DFT results

Crystal, Space group, System, Theory, Remark, Result
the reaction cyclo[CH2CH2CH2CH2CHCH]* → cyclo[CH2CH2CH2CHCHCH]* + H* on Si-terminated tetragonal WSi2(112), -, -, optB88-vdW//rev-vdW-DF2, not checked against measurements, ΔE_rxn (species adsorbed separately) -0.19 eV
zinc-blende AlP, F-43m, "Cu on Al's site, charge -2, no free-carrier scattering, 1e20 defects/cm³", PBEsol (partly with r²SCAN force constants) + T-matrix and Boltzmann transport, the same calculation in r2SCAN missed its lab check on dopants that give free carriers; the defect's scattering is probably a little low, relative decrease in lattice thermal conductivity κL at 300 K 46 %; increase in thermal resistivity at 300 K 10 m K/kW
amorphous phase of In-Ga-Zn-O with 2:1:1 cation stoichiometry, -, "In atom (bonded to 6 O; 2.74 Å from the defect) at interstitial H (charge +1; as a hydroxyl; nearest metals In at 2.5 Å, Ga at 2.7 Å, In at 2.7 Å, In at 2.8 Å and In at 3.1 Å)", r2SCAN, "not checked against measurements; a learned potential made the glass; without the cell's charged background, about 0.2 eV higher per unit of positive charge; with the core hole its sign may differ", "In 1s binding energy shift in the initial-state approximation, relative to the In mean in the pristine film -0.17 eV; initial-state In 1s core-level shift (CLS) from the same atom's binding energy in the pristine structure 0.08 eV"
a-TiO2 with a surface OH coverage of 4.1 per nm², -, "inhibitor layer of 3-hexyne (bound by hexyne + H* → C6H11*), 1.46 nm² surface unit cell, packing density 0.7 molecules/nm²", r²SCAN+rVV10, one patch of a glass that a learned potential made; sensitive to the site, fraction of surface area covered by the molecules' vdW spheres 0.24; largest opening diameter 8.5 Å; mean vertical distance from the surface to the molecules' topmost atoms 2.2 Å